{"compound": "MoSi₂C₃", "space_group": "Imm2", "system": "-2.25% uniaxial strain along [100]", "method": "DFT-PBE", "DOS within ~0.2 eV of EF [states/eV per atom]": 0.375, "strain energy [meV per atom]": 6.020, "uniaxial stress (tension positive) [GPa]": -7.480}
{"compound": "MoRu3", "space_group": "Imm2", "method": "DFT-PBEsol", "DOS within ~0.2 eV of EF [states/eV per atom]": 0.844, "avg. Fermi velocity vF [10⁵ m/s]": 4.956}
{"compound": "Cu3PS4", "space_group": "Pm", "method": "MS2", "DOS within ~0.2 eV of EF [states/eV per atom]": 0.383}
{"compound": "TeSbBr", "space_group": "P6̄m2", "method": "DFT (LDA)", "DOS within ~0.2 eV of EF [states/eV per atom]": 0.672}
{"compound": "HSbTe₃", "space_group": "R3̄", "method": "PBE+D3(BJ)", "DOS within ~0.2 eV of EF [states/eV per atom]": 0.479}
{"compound": "HfZrNbS₆", "space_group": "P3m1", "method": "DFT (LDA)", "DOS within ~0.2 eV of EF [states/eV per atom]": 0.303}
{"compound": "HgPbO₃", "space_group": "R32", "method": "DFT-PBE", "remark": "doubtful", "DOS within ~0.2 eV of EF [states/eV per atom]": 0.149}
{"compound": "Sr₂CaOsO₆", "space_group": "Fm3̄m", "method": "DFT-PBEsol", "DOS within ~0.2 eV of EF [states/eV per atom]": 0.475, "spin polarization around the Fermi energy [%]": 46.72, "maximum atom-resolved spin moment [Bohr magnetons]": 1.033}